First-principles data

Calculations on the (0001) facet of rhombohedral C (R3̄m, rhombohedral) with r2SCAN+D4 yield a work function Φ of 4.29 eV. Experimentally, C (graphite) has a work function of 4.47 eV ((0001) face, highly oriented pyrolytic graphite, tape-cleaved reference, UPS).